We ran r2SCAN meta-GGA on cubic NbRu$_{2}$Ti (Fm$\bar{3}$m) and found that its Ti 3d partial density of states at the Fermi level per eV per Ti atom is 0.95, its Nb 4d partial density of states at the Fermi level per eV per Nb atom is 0.84 and its Ru 4d partial density of states at the Fermi level per eV per Ru atom is 0.71.
We ran r2SCAN+rVV10 on orthorhombic IO$_{2}$U (Cmcm) and found that its mean Bader charge on uranium atoms is 2.73 e, its mean Bader charge on oxygen atoms is -1.13 e and its mean Bader charge on iodine atoms is -0.48 e.
We ran r2SCAN meta-GGA on triclinic IrP$_{4}$Si$_{4}$ (P1) and found that its mean Bader charge on iridium atoms is -0.92 e, its mean Bader charge on silicon atoms is 1.71 e and its mean Bader charge on phosphorus atoms is -1.48 e.
We ran r2SCAN+rVV10 on rhombohedral La$_{8}$P$_{3}$SbTe$_{4}$ (R$\bar{3}$m) and found that its interband part of Im ε(ω) at a photon energy of 3 eV is 6.8 and its interband part of Im ε(ω) at a photon energy of 5 eV is 8.4.
When cubic BiCaPd$_{2}$ (Fm$\bar{3}$m) is calculated with r2SCAN meta-GGA, the optical absorption per unit volume of a small spherical particle in water between 400 and 700 nm is 19 μm²/μm³ and the optical absorption per unit volume of a small spherical particle in water between 700 and 1350 nm is 9.9 μm²/μm³.
We ran r2SCAN meta-GGA on monoclinic C$_{2}$La$_{2}$S (C2/c) and found that its interband part of Im ε(ω) at a photon energy of 3 eV is 2.1 and its interband part of Im ε(ω) at a photon energy of 5 eV is 3.4.
We ran r2SCAN+rVV10 on orthorhombic La$_{3}$P$_{4}$Y (Cmmm) and found that its single-crystal elastic constant C11 is 145 GPa, its single-crystal elastic constant C12 is 29.2 GPa, its single-crystal elastic constant C13 is 67.1 GPa, its single-crystal elastic constant C22 is 184 GPa, its single-crystal elastic constant C23 is 29.1 GPa and its single-crystal elastic constant C33 is 145 GPa.
When Fe2TcBr8 (C2/m) is calculated with r2SCAN+U+rVV10, the Néel temperature is 55 K, the T$_{MF}$ is 131 K, the Weiss constant θ is -45 K, the energy span of the magnon dispersion is 33 meV, the highest magnon speed is 5.3 km/s and the slowest spin-wave velocity v$_{sw}$ is 1.8 km/s.
We ran r2SCAN+rVV10 on C28H18N4O2 (P-1) and found that its 2p-projected electron count per N site in the occupied bands is 3.5 and its VBM-referenced center of mass of the occupied N 2p partial DOS is -3.90 eV.
We ran r2SCAN meta-GGA on orthorhombic F$_{11}$Pa$_{2}$Pb (Ibam) and found that its 6s-projected electron count per Pb site in the occupied bands is 1.9, its Pb 6s-band center vs. E$_{F}$ (occupied states) is -7.40 eV, its 6p-projected electron count per Pb site in the occupied bands is 0.6, its Pb 6p-band center vs. E$_{F}$ (occupied states) is -7.05 eV, its 6d-projected electron count per Pa site in the occupied bands is 1.2 and its Pa 6d-band center vs. E$_{F}$ (occupied states) is -7.11 eV.
We ran r2SCAN+rVV10 on orthorhombic Ca$_{2}$Se$_{3}$Y (Immm) and found that its mean Bader charge on calcium atoms is 1.44 e, its mean Bader charge on yttrium atoms is 1.80 e and its mean Bader charge on selenium atoms is -1.56 e.
When triclinic C$_{9}$H$_{10}$BF$_{4}$NO$_{2}$ (P$\bar{1}$) is calculated with r2SCAN+rVV10, the mean Bader basin volume V$_{Bader}$ of C is 10.0 Å3, the mean Bader basin volume V$_{Bader}$ of H is 4.5 Å3, the mean Bader basin volume V$_{Bader}$ of B is 1.0 Å3, the mean Bader basin volume V$_{Bader}$ of O is 17.6 Å3, the mean Bader basin volume V$_{Bader}$ of N is 12.3 Å3 and the mean Bader basin volume V$_{Bader}$ of F is 15.7 Å3.
When C20H36BrCuN4 (I-4m2) is calculated with r2SCAN+rVV10, the single-crystal elastic constant C11 is 20.3 GPa, the single-crystal elastic constant C12 is 11.5 GPa, the single-crystal elastic constant C13 is 7.0 GPa, the single-crystal elastic constant C33 is 15.6 GPa, the single-crystal elastic constant C44 is 3.0 GPa and the single-crystal elastic constant C66 is 6.1 GPa.
We ran r2SCAN meta-GGA on tetragonal As$_{2}$Na$_{2}$OTi$_{2}$ (I4/mmm) and found that its ΔH$_{f}$ is -1.44 eV per atom.
When tetragonal AuFr$_{2}$I$_{5}$ (I4mm) is calculated with r2SCAN+rVV10, the E$_{hull}$ is 37 meV per atom, the mass density is 5.66 g/cc and the formation energy E$_{f}$ calculated with spin–orbit coupling (SOC) is -0.905 eV per atom.
We ran r2SCAN+rVV10 shifted to the HSE06 gap on tetragonal Ag$_{2}$Cs$_{2}$S$_{4}$Zr (P4$_{2}$/mcm) and found that its ordinary index n$_{o}$ at 589 nm (E ⊥ c) is 2.33 and its refractive index n$_{c}$ at 589 nm is 2.24.